First-principles data

According to DFT (r2SCAN), orthorhombic intermetallic Mg5Ga3 (space group Fmmm) has an interband part of Im ε(ω) at a photon energy of 0.5 eV of 93, an interband part of Im ε(ω) at a photon energy of 0.75 eV of 79, an interband part of Im ε(ω) at a photon energy of 1 eV of 42, an interband part of Im ε(ω) at a photon energy of 1.25 eV of 35, an interband part of Im ε(ω) at a photon energy of 1.5 eV of 33 and an interband part of Im ε(ω) at a photon energy of 2 eV of 26.